Computed values

Task: estimate the r2SCAN result for Sc2Hf5Nb3C10(301) surface (space group P2_1/m).
Answer: specific surface energy 1.69 J/m²